Relaxed structures from a DFT study of atomic Si adsorbed on Si-terminated NbSi2(10-12) precovered with 3.9 N per nm²

They can include metastable forms and reference structures, such as a clean host or a free molecule. Learned potentials proposed many of the starting structures, and made any amorphous part.

A slab (N6Nb27Si61), relaxed in rev-vdW-DF2 with the first 45 atoms held:
94
Lattice="14.3393 0 0 -4.658 10.7008 0 0 0 22.5" pbc="T T F"
Si 10.837 1.617 6
Si 6.56 2.243 6.037
Si -0.275 5.184 6
Si 9.787 5.81 6.037
Si 2.952 8.751 6
Si -1.325 9.377 6.037
Si 13.782 0.504 6.487
Si 2.67 4.071 6.487
Si 5.897 7.638 6.487
Nb 8.364 0.541 6.881
Si 4.105 1.081 6.863
Nb 11.592 4.108 6.881
Si 7.332 4.648 6.863
Nb 0.479 7.674 6.881
Si 10.559 8.215 6.863
Nb 0.284 2.986 7.313
Nb 3.511 6.553 7.313
Nb 6.738 10.12 7.313
Nb 1.702 0.082 7.744
Nb 4.929 3.648 7.744
Nb 8.156 7.215 7.744
Si 9.119 3.031 7.763
Si -1.993 6.598 7.763
Si 1.234 10.165 7.763
Si 12.238 1.901 8.138
Si 1.126 5.468 8.138
Si 4.353 9.035 8.138
Si 6.803 2.023 8.588
Si 2.526 2.649 8.626
Si 10.03 5.59 8.588
Si 5.753 6.216 8.626
Si -1.082 9.157 8.588
Si 8.981 9.783 8.626
Si 9.748 0.911 9.076
Si -1.364 4.478 9.076
Si 1.863 8.045 9.076
Nb 4.331 0.947 9.47
Si 0.071 1.487 9.451
Nb 7.558 4.514 9.47
Si 3.298 5.054 9.451
Nb 10.785 8.081 9.47
Si 6.525 8.621 9.451
Nb 10.589 3.393 9.901
Nb -0.523 6.96 9.901
Nb 2.704 10.526 9.901
Nb 11.97 0.485 10.292
Si 5.118 3.449 10.328
Nb 0.889 4.056 10.316
Si 8.298 7.012 10.334
Nb 4.121 7.602 10.347
Si -2.795 10.572 10.298
Si 8.24 2.245 10.69
Si 11.459 5.861 10.75
Si 0.315 9.422 10.686
Si 2.781 2.451 11.152
Si 12.827 3.015 11.215
Si 6.03 5.984 11.245
Si 1.713 6.619 11.19
Si 9.184 9.593 11.174
Si 4.919 10.141 11.188
Si 5.74 1.266 11.617
Si 9.078 4.94 11.618
Si -2.175 8.423 11.665
Si 2.468 8.998 11.969
Nb 0.366 1.359 12.066
Si 10.405 2.007 12.143
Nb 3.573 4.91 12.08
Nb 6.723 8.447 12.069
Si -0.703 5.499 12.167
Nb 9.774 7.4 12.439
Nb 3.233 0.223 12.481
Nb 6.572 3.725 12.561
Si 11.816 0.199 12.877
Si 1.277 4.015 12.95
Nb 11.28 4.399 12.909
Nb 0.068 8.065 12.876
Nb 7.893 0.945 12.951
Si 4.121 7.39 13.028
Si 7.654 6.128 13.281
N 1.555 0.07 13.431
N 4.835 3.795 13.461
Si 3.573 2.635 13.601
Si 1.78 6.309 13.647
Si -2.191 6.914 13.642
Si 9.773 9.893 13.683
Si 0.78 10.594 13.716
N 13.263 0.685 13.759
N 0.519 2.753 13.797
N 5.434 8.21 13.814
Si 5.147 9.942 13.76
Si 13.146 2.563 13.933
N 7.85 2.673 13.921
Si 8.919 4.039 13.981
Si 2.456 9.09 14.395

A slab (N6Nb27Si61), relaxed in rev-vdW-DF2 with the first 45 atoms held:
94
Lattice="14.3393 0 0 -4.658 10.7008 0 0 0 22.5" pbc="T T F"
Si 10.837 1.617 6
Si 6.56 2.243 6.037
Si -0.275 5.184 6
Si 9.787 5.81 6.037
Si 2.952 8.751 6
Si -1.325 9.377 6.037
Si 13.782 0.504 6.487
Si 2.67 4.071 6.487
Si 5.897 7.638 6.487
Nb 8.364 0.541 6.881
Si 4.105 1.081 6.863
Nb 11.592 4.108 6.881
Si 7.332 4.648 6.863
Nb 0.479 7.674 6.881
Si 10.559 8.215 6.863
Nb 0.284 2.986 7.313
Nb 3.511 6.553 7.313
Nb 6.738 10.12 7.313
Nb 1.702 0.082 7.744
Nb 4.929 3.648 7.744
Nb 8.156 7.215 7.744
Si 9.119 3.031 7.763
Si -1.993 6.598 7.763
Si 1.234 10.165 7.763
Si 12.238 1.901 8.138
Si 1.126 5.468 8.138
Si 4.353 9.035 8.138
Si 6.803 2.023 8.588
Si 2.526 2.649 8.626
Si 10.03 5.59 8.588
Si 5.753 6.216 8.626
Si -1.082 9.157 8.588
Si 8.981 9.783 8.626
Si 9.748 0.911 9.076
Si -1.364 4.478 9.076
Si 1.863 8.045 9.076
Nb 4.331 0.947 9.47
Si 0.071 1.487 9.451
Nb 7.558 4.514 9.47
Si 3.298 5.054 9.451
Nb 10.785 8.081 9.47
Si 6.525 8.621 9.451
Nb 10.589 3.393 9.901
Nb -0.523 6.96 9.901
Nb 2.704 10.526 9.901
Nb 11.972 0.485 10.299
Si 5.119 3.455 10.316
Nb 0.88 4.046 10.295
Si 8.301 7.011 10.336
Si -2.781 10.565 10.306
Nb 4.128 7.605 10.354
Si 8.236 2.249 10.683
Si 11.452 5.869 10.732
Si 0.306 9.416 10.717
Si 2.78 2.484 11.162
Si 12.816 3.009 11.198
Si 6.029 5.989 11.232
Si 1.709 6.58 11.222
Si 9.18 9.574 11.176
Si 4.921 10.151 11.186
Si 5.742 1.278 11.614
Si 9.058 4.945 11.607
Si -2.155 8.443 11.723
Nb 0.34 1.315 11.999
Nb 3.587 4.913 12.014
Si 2.46 8.976 11.977
Si 10.392 2.003 12.142
Nb 6.723 8.454 12.066
Si -0.717 5.522 12.175
Nb 9.79 7.402 12.439
Nb 3.228 0.299 12.505
Nb 6.556 3.737 12.551
Si 11.845 0.208 12.877
Nb 7.895 0.958 12.949
Si 0.733 3.751 12.914
Nb 11.229 4.434 12.886
Nb 0.105 8.011 12.916
Si 4.109 7.405 13.05
Si 7.646 6.145 13.268
N 1.53 0.218 13.453
N 4.853 3.857 13.468
Si 3.465 2.869 13.724
Si -2.191 6.864 13.669
Si 9.801 9.94 13.698
Si 5.159 9.967 13.747
Si 0.776 10.547 13.683
N 13.286 0.759 13.755
Si 13.052 2.615 13.751
N 2.207 4.27 13.777
Si 1.935 6.119 13.762
N 5.428 8.232 13.823
N 7.83 2.684 13.922
Si 8.883 4.062 13.973
Si 2.517 9.189 14.407

A slab (N6Nb27Si61), relaxed in rev-vdW-DF2 with the first 45 atoms held:
94
Lattice="14.3393 0 0 -4.658 10.7008 0 0 0 22.5" pbc="T T F"
Si 10.837 1.617 6
Si 6.56 2.243 6.037
Si -0.275 5.184 6
Si 9.787 5.81 6.037
Si 2.952 8.751 6
Si -1.325 9.377 6.037
Si 13.782 0.504 6.487
Si 2.67 4.071 6.487
Si 5.897 7.638 6.487
Nb 8.364 0.541 6.881
Si 4.105 1.081 6.863
Nb 11.592 4.108 6.881
Si 7.332 4.648 6.863
Nb 0.479 7.674 6.881
Si 10.559 8.215 6.863
Nb 0.284 2.986 7.313
Nb 3.511 6.553 7.313
Nb 6.738 10.12 7.313
Nb 1.702 0.082 7.744
Nb 4.929 3.648 7.744
Nb 8.156 7.215 7.744
Si 9.119 3.031 7.763
Si -1.993 6.598 7.763
Si 1.234 10.165 7.763
Si 12.238 1.901 8.138
Si 1.126 5.468 8.138
Si 4.353 9.035 8.138
Si 6.803 2.023 8.588
Si 2.526 2.649 8.626
Si 10.03 5.59 8.588
Si 5.753 6.216 8.626
Si -1.082 9.157 8.588
Si 8.981 9.783 8.626
Si 9.748 0.911 9.076
Si -1.364 4.478 9.076
Si 1.863 8.045 9.076
Nb 4.331 0.947 9.47
Si 0.071 1.487 9.451
Nb 7.558 4.514 9.47
Si 3.298 5.054 9.451
Nb 10.785 8.081 9.47
Si 6.525 8.621 9.451
Nb 10.589 3.393 9.901
Nb -0.523 6.96 9.901
Nb 2.704 10.526 9.901
Nb 11.981 0.497 10.301
Si 5.09 3.446 10.338
Si 8.281 7.005 10.326
Nb 4.113 7.625 10.337
Si -2.778 10.567 10.306
Nb 0.908 4.041 10.367
Si 8.237 2.285 10.707
Si 11.419 5.863 10.739
Si 0.358 9.375 10.69
Si 2.803 2.418 11.24
Si 12.833 3.011 11.221
Si 1.719 6.592 11.191
Si 9.199 9.603 11.164
Si 4.929 10.173 11.179
Si 5.972 5.982 11.293
Si 5.784 1.336 11.586
Si 9.042 4.936 11.631
Si -2.177 8.396 11.624
Nb 0.366 1.335 12.01
Si -0.76 5.419 11.975
Nb 3.533 4.896 12.08
Nb 6.707 8.466 12.073
Si 10.406 2.006 12.153
Si 2.522 9.127 12.162
Nb 3.277 0.14 12.53
Nb 6.646 3.735 12.463
Nb 9.702 7.445 12.466
Si 11.829 0.201 12.89
Nb 7.952 0.978 12.913
Nb 11.257 4.426 12.914
Nb 0.004 8.077 12.943
Si 4.114 7.39 12.965
Si 0.895 3.862 13.069
Si 4.4 2.561 13.266
Si 7.568 6.13 13.28
N 1.579 0.222 13.463
Si 1.986 6.421 13.731
Si -2.477 7.005 13.693
Si 5.097 9.947 13.746
Si 9.834 9.948 13.665
N 13.303 0.719 13.754
Si 13.084 2.561 13.767
N 2.225 4.682 13.83
N 5.37 8.222 13.816
N 7.802 2.704 13.925
N -0.095 9.805 13.911
Si 5.555 0.502 14.045
Si 8.892 4.045 13.989
Si -0.718 5.639 14.391

A slab (N6Nb27Si61), relaxed in rev-vdW-DF2 with the first 45 atoms held:
94
Lattice="14.3393 0 0 -4.658 10.7008 0 0 0 22.5" pbc="T T F"
Si 10.837 1.617 6
Si 6.56 2.243 6.037
Si -0.275 5.184 6
Si 9.787 5.81 6.037
Si 2.952 8.751 6
Si -1.325 9.377 6.037
Si 13.782 0.504 6.487
Si 2.67 4.071 6.487
Si 5.897 7.638 6.487
Nb 8.364 0.541 6.881
Si 4.105 1.081 6.863
Nb 11.592 4.108 6.881
Si 7.332 4.648 6.863
Nb 0.479 7.674 6.881
Si 10.559 8.215 6.863
Nb 0.284 2.986 7.313
Nb 3.511 6.553 7.313
Nb 6.738 10.12 7.313
Nb 1.702 0.082 7.744
Nb 4.929 3.648 7.744
Nb 8.156 7.215 7.744
Si 9.119 3.031 7.763
Si -1.993 6.598 7.763
Si 1.234 10.165 7.763
Si 12.238 1.901 8.138
Si 1.126 5.468 8.138
Si 4.353 9.035 8.138
Si 6.803 2.023 8.588
Si 2.526 2.649 8.626
Si 10.03 5.59 8.588
Si 5.753 6.216 8.626
Si -1.082 9.157 8.588
Si 8.981 9.783 8.626
Si 9.748 0.911 9.076
Si -1.364 4.478 9.076
Si 1.863 8.045 9.076
Nb 4.331 0.947 9.47
Si 0.071 1.487 9.451
Nb 7.558 4.514 9.47
Si 3.298 5.054 9.451
Nb 10.785 8.081 9.47
Si 6.525 8.621 9.451
Nb 10.589 3.393 9.901
Nb -0.523 6.96 9.901
Nb 2.704 10.526 9.901
Nb 11.976 0.483 10.288
Si 5.107 3.441 10.322
Nb 0.894 4.042 10.342
Si 8.305 7.026 10.339
Nb 4.114 7.628 10.338
Si -2.771 10.568 10.295
Si 8.249 2.256 10.662
Si 11.458 5.866 10.727
Si 0.346 9.384 10.674
Si 2.789 2.461 11.238
Si 12.822 3.019 11.178
Si 6.009 6.011 11.21
Si 1.729 6.577 11.215
Si 9.178 9.591 11.198
Si 4.925 10.163 11.178
Si 5.765 1.308 11.583
Si 9.072 4.976 11.598
Si -2.184 8.432 11.652
Nb 0.348 1.329 11.993
Si 10.419 1.986 12.133
Nb 3.597 4.896 12.09
Si -0.706 5.462 12.143
Nb 6.706 8.463 12.084
Si 2.515 9.105 12.149
Nb 9.795 7.42 12.439
Nb 3.267 0.184 12.504
Nb 6.626 3.774 12.49
Si 11.836 0.187 12.882
Nb 7.934 1.031 12.901
Nb 11.254 4.427 12.876
Nb 0.04 8.17 12.928
Si 0.796 3.772 13.034
Si 4.087 7.432 12.969
Si 7.644 6.186 13.269
N 4.944 3.894 13.438
N 1.563 0.319 13.463
Si -2.175 6.813 13.601
Si 13.028 2.587 13.688
Si 1.983 6.393 13.744
Si 5.074 9.961 13.739
Si 9.862 9.989 13.713
N 13.283 0.749 13.751
Si 3.777 2.659 13.788
N 5.351 8.237 13.833
N 7.894 2.764 13.866
N -0.103 9.869 13.894
Si 8.904 4.162 13.991
Si 5.44 0.639 14.061
Si 2.206 4.226 14.78

A slab (N6Nb27Si60), relaxed in rev-vdW-DF2 with the first 45 atoms held:
93
Lattice="14.3393 0 0 -4.658 10.7008 0 0 0 22.5" pbc="T T F"
Si 10.837 1.617 6
Si 6.56 2.243 6.037
Si -0.275 5.184 6
Si 9.787 5.81 6.037
Si 2.952 8.751 6
Si -1.325 9.377 6.037
Si 13.782 0.504 6.487
Si 2.67 4.071 6.487
Si 5.897 7.638 6.487
Nb 8.364 0.541 6.881
Si 4.105 1.081 6.863
Nb 11.592 4.108 6.881
Si 7.332 4.648 6.863
Nb 0.479 7.674 6.881
Si 10.559 8.215 6.863
Nb 0.284 2.986 7.313
Nb 3.511 6.553 7.313
Nb 6.738 10.12 7.313
Nb 1.702 0.082 7.744
Nb 4.929 3.648 7.744
Nb 8.156 7.215 7.744
Si 9.119 3.031 7.763
Si -1.993 6.598 7.763
Si 1.234 10.165 7.763
Si 12.238 1.901 8.138
Si 1.126 5.468 8.138
Si 4.353 9.035 8.138
Si 6.803 2.023 8.588
Si 2.526 2.649 8.626
Si 10.03 5.59 8.588
Si 5.753 6.216 8.626
Si -1.082 9.157 8.588
Si 8.981 9.783 8.626
Si 9.748 0.911 9.076
Si -1.364 4.478 9.076
Si 1.863 8.045 9.076
Nb 4.331 0.947 9.47
Si 0.071 1.487 9.451
Nb 7.558 4.514 9.47
Si 3.298 5.054 9.451
Nb 10.785 8.081 9.47
Si 6.525 8.621 9.451
Nb 10.589 3.393 9.901
Nb -0.523 6.96 9.901
Nb 2.704 10.526 9.901
Nb 11.98 0.483 10.296
Si 5.117 3.445 10.31
Nb 0.883 4.04 10.294
Si 8.3 7.021 10.344
Nb 4.129 7.609 10.325
Si -2.768 10.57 10.314
Si 8.233 2.254 10.671
Si 11.453 5.867 10.73
Si 0.334 9.408 10.705
Si 2.787 2.477 11.185
Si 12.823 3.002 11.2
Si 6.02 5.997 11.213
Si 1.713 6.588 11.207
Si 9.171 9.571 11.186
Si 4.918 10.166 11.185
Si 5.71 1.284 11.647
Si 9.058 4.954 11.605
Si -2.163 8.448 11.711
Nb 0.356 1.311 12.008
Nb 3.589 4.913 12.001
Si 10.413 1.981 12.138
Nb 6.675 8.46 12.082
Si 2.499 9.039 12.122
Si -0.709 5.51 12.168
Nb 9.789 7.403 12.45
Nb 3.268 0.272 12.5
Nb 6.552 3.758 12.532
Si 11.828 0.184 12.895
Nb 7.895 1.024 12.924
Si 0.754 3.76 12.921
Nb 11.233 4.434 12.884
Nb 0.088 8.001 12.879
Si 4.071 7.398 12.998
Si 7.622 6.171 13.263
N 1.553 0.208 13.444
N 4.858 3.896 13.466
Si -2.195 6.86 13.64
Si 1.012 10.352 13.606
N 13.29 0.747 13.749
Si 13.056 2.605 13.746
Si 1.958 6.188 13.733
Si 9.819 9.938 13.705
Si 5.06 9.951 13.745
Si 3.475 2.903 13.755
N 2.215 4.327 13.778
N 5.34 8.221 13.838
N 7.837 2.731 13.902
Si 8.871 4.121 13.974
